Formula & System & Functional & Remark & ΔG‡ at 25 °C (maximum rise in G from the reactants or any prior minimum) [kJ mol⁻¹] & log10 of the Eyring rate constant per bond (s⁻¹) at 25 °C and 1 M etchant \\
\hline
HF-assisted hydrolysis of the Si–O bond in the SiO$_2$ cluster model Si(OSiH$_3$)(OH)$_2$-OSiH$_3$ in aqueous solution & 3 further explicit waters, etchant at 1 mol/L, associative path & LC-ωPBE-D3(BJ)/SMD//B3LYP-D4 & this method missed its lab check & 89.0 & -2.8 \\